Computed values

Zr3Sb5 (space group P-4n2) by r2SCAN meta-GGA → average Bader volume of Zr 16.0 Å^3, average Bader volume of Sb 29.0 Å^3
Ni4Nb3As4 (space group Pm, no. 6) by r2SCAN meta-GGA → average Bader volume of Nb 14.0 Å^3, average Bader volume of Ni 12.0 Å^3, average Bader volume of As 18.5 Å^3
Mn3O2F4 (space group P-1, no. 2) by r2SCAN+U → average Bader volume of Mn 8.7 Å^3, average Bader volume of O 13.6 Å^3, average Bader volume of F 12.8 Å^3
SnPt6Fe (space group P4/mmm, no. 123) by r2SCAN meta-GGA → average Bader volume of Fe 9.6 Å^3, average Bader volume of Pt 16.8 Å^3, average Bader volume of Sn 13.5 Å^3
CuLaSrSi3 (space group Fmmm, no. 69) by r2SCAN meta-GGA → average Bader volume of Sr 18.7 Å^3, average Bader volume of La 23.4 Å^3, average Bader volume of Cu 18.6 Å^3, average Bader volume of Si 23.8 Å^3
AgPdS2O8 (space group C2/m, no. 12) by r2SCAN meta-GGA → average Bader volume of Ag 18.7 Å^3, average Bader volume of Pd 12.7 Å^3, average Bader volume of S 3.7 Å^3, average Bader volume of O 14.2 Å^3
Sc6Te2S (space group C2/m) by r2SCAN meta-GGA → average Bader volume of Sc 16.8 Å^3, average Bader volume of Te 36.4 Å^3, average Bader volume of S 25.0 Å^3
Ti2HfSi (space group Cmcm, no. 63) by r2SCAN meta-GGA → average Bader volume of Hf 18.8 Å^3, average Bader volume of Ti 13.8 Å^3, average Bader volume of Si 23.2 Å^3
Ag2P7 (space group C2/m, no. 12) by r2SCAN meta-GGA → average Bader volume of Ag 21.8 Å^3, average Bader volume of P 20.0 Å^3
AuCuNa4P2 (space group C2/m, no. 12) by r2SCAN meta-GGA → average Bader volume of Na 9.9 Å^3, average Bader volume of Cu 20.2 Å^3, average Bader volume of Au 31.3 Å^3, average Bader volume of P 35.3 Å^3
FeV2Ti (space group Immm, no. 71) by r2SCAN meta-GGA → average Bader volume of Ti 10.0 Å^3, average Bader volume of V 12.6 Å^3, average Bader volume of Fe 16.7 Å^3
Gd2Co7-type Co7Th2 by r2SCAN meta-GGA → average Bader volume of Th 20.5 Å^3, average Bader volume of Co 13.3 Å^3
Mn8Zr3Sc (space group Cm, no. 8) by r2SCAN meta-GGA → average Bader volume of Sc 11.7 Å^3, average Bader volume of Zr 16.5 Å^3, average Bader volume of Mn 17.4 Å^3
AlAg4Li4 (space group I4/mmm, no. 139) by r2SCAN meta-GGA → average Bader volume of Li 3.6 Å^3, average Bader volume of Ag 26.5 Å^3, average Bader volume of Al 22.5 Å^3
GaBiTeO6 (space group P312, no. 149) by r2SCAN meta-GGA → average Bader volume of Bi 17.9 Å^3, average Bader volume of Ga 7.0 Å^3, average Bader volume of Te 8.5 Å^3, average Bader volume of O 13.7 Å^3
UNa2SiO6 (space group P4_2/m, no. 84) by r2SCAN meta-GGA → average Bader volume of Na 8.9 Å^3, average Bader volume of U 14.6 Å^3, average Bader volume of Si 2.9 Å^3, average Bader volume of O 16.5 Å^3
AuSb3Se3 (space group P2_1/m, no. 11) by r2SCAN+rVV10 → average Bader volume of Au 24.1 Å^3, average Bader volume of Sb 22.2 Å^3, average Bader volume of Se 30.7 Å^3
BaC2O4·2H2O (space group P21/c) by r2SCAN+rVV10 → average Bader volume of Ba 23.6 Å^3, average Bader volume of H 1.8 Å^3, average Bader volume of C 4.5 Å^3, average Bader volume of O 16.2 Å^3
Ga4AuCoSc2 (space group Amm2, no. 38) by r2SCAN meta-GGA → average Bader volume of Sc 11.5 Å^3, average Bader volume of Co 16.3 Å^3, average Bader volume of Au 23.9 Å^3, average Bader volume of Ga 17.1 Å^3
Ga2ZnFeSr (space group P4/mmm, no. 123) by r2SCAN meta-GGA → average Bader volume of Sr 19.5 Å^3, average Bader volume of Fe 15.2 Å^3, average Bader volume of Zn 21.1 Å^3, average Bader volume of Ga 23.2 Å^3
Ca2La (space group Cm) by r2SCAN meta-GGA → average Bader volume of Ca 26.7 Å^3, average Bader volume of La 64.8 Å^3
Sn3Co3Li4Sb2O16 (space group Cm, no. 8) by r2SCAN+U → average Bader volume of Li 3.2 Å^3, average Bader volume of Co 9.2 Å^3, average Bader volume of Sn 10.0 Å^3, average Bader volume of Sb 9.5 Å^3, average Bader volume of O 13.9 Å^3
Au4In2SnBi (space group Fmmm) by r2SCAN meta-GGA → average Bader volume of Au 26.2 Å^3, average Bader volume of In 19.8 Å^3, average Bader volume of Sn 20.6 Å^3, average Bader volume of Bi 24.1 Å^3
PdTlBr3 (space group C2/c, no. 15) by r2SCAN+rVV10 → average Bader volume of Tl 33.3 Å^3, average Bader volume of Pd 19.8 Å^3, average Bader volume of Br 31.9 Å^3
Ir2Rh3V3 (space group Immm, no. 71) by r2SCAN meta-GGA → average Bader volume of V 9.5 Å^3, average Bader volume of Rh 16.4 Å^3, average Bader volume of Ir 16.1 Å^3
Fr2Rb3H5 (space group C2/m) by r2SCAN+rVV10 → average Bader volume of Fr 47.9 Å^3, average Bader volume of Rb 31.5 Å^3, average Bader volume of H 20.2 Å^3
In6IrMg12 (space group R-3, no. 148) by r2SCAN meta-GGA → average Bader volume of Mg 9.8 Å^3, average Bader volume of Ir 41.1 Å^3, average Bader volume of In 42.7 Å^3
CsTlTe2 (space group I4/mcm) by r2SCAN+rVV10 → average Bader volume of Cs 35.9 Å^3, average Bader volume of Tl 28.5 Å^3, average Bader volume of Te 46.7 Å^3
C12H10ClF3O3 (space group P-1) by r2SCAN+rVV10 → average Bader volume of C 8.8 Å^3, average Bader volume of H 6.3 Å^3, average Bader volume of O 15.0 Å^3, average Bader volume of Cl 28.2 Å^3, average Bader volume of F 15.0 Å^3
Nb3O8 (space group Pmma, no. 51) by r2SCAN meta-GGA → average Bader volume of Nb 9.1 Å^3, average Bader volume of O 14.9 Å^3
CsAg2Ca2F7 (space group I4/mmm) by r2SCAN meta-GGA → average Bader volume of Cs 34.0 Å^3, average Bader volume of Ag 19.6 Å^3, average Bader volume of Ca 11.7 Å^3, average Bader volume of F 15.9 Å^3
Ni10HfLa (space group Pmmm, no. 47) by r2SCAN meta-GGA → average Bader volume of La 19.1 Å^3, average Bader volume of Hf 13.6 Å^3, average Bader volume of Ni 12.5 Å^3